Computed values

- monoclinic hafnia (space group P21/c), Hf-site Ir (IrHf), net spin 1 μB at charge -2 and 0 μB at charge -3: HISS (remark: one charge is never the lowest (negative U); the host also self-traps holes; such values missed their lab check) emission width at 0 K (hole capture at charge -3) 0.46 eV
- beta-silicon nitride, Ti in an interstitial position (Ti_i), net spin 2 μB at charge 0 and 1 μB at charge -1, in a metastable form at charge 0: HSE (remark: one charge is never the lowest (negative U); such values missed their lab check) emission width at 0 K (electron capture at charge 0) 0.44 eV, emission width at 0 K (hole capture at charge -1) 0.53 eV
- diamond cubic silicon (space group Fd-3m), Mg at a substitutional site (MgSi), net spin 2 μB at charge 0 and 1 μB at charge -1: r²SCAN (remark: the spin is unsure; such values missed their lab check) emission width at 0 K (hole capture at charge -1) 0.08 eV
- 4H-silicon carbide (space group P63mc), Si-site Pd (PdSi), on the hexagonal site of Si, net spin 1 μB at charge +1 and 2 μB at charge 0: DD-r2SCAN (remark: such values missed their lab check) emission width at 0 K (electron capture at charge +1) 0.35 eV, emission width at 0 K (hole capture at charge 0) 0.33 eV
- quartz (silica) (space group P3221), silicon–oxygen divacancy (VSi–VO), net spin 1 μB at charge -1 and 0 μB at charge -2: r²SCAN (remark: it has rearranged away from the named sites; such values missed their lab check) emission width at 0 K (electron capture at charge -1) 0.67 eV, emission width at 0 K (hole capture at charge -2) 0.55 eV